Simulation summary

* trigonal ZrSnPt₃Se₁₀ (space group P3m1, No. 156): DFT-HSE06 (remark: doubtful: it includes the strain energy of another functional's geometry) E_form -0.67 eV per atom
* Gd2Ni8PbGe (space group Immm): DFT-HSE06 (remark: doubtful: it includes the strain energy of another functional's geometry) E_form -0.31 eV per atom
* Rb2InBiI6 (space group R3): MS2 (remark: doubtful: it includes the strain energy of another functional's geometry) E_form -1.02 eV per atom
* tetragonal Li₂PbSnS₂Se₂ (space group P-42m, No. 111), ordered, space group P2, 67% unlike pairs: DFT-r2SCAN E_form -0.91 eV per atom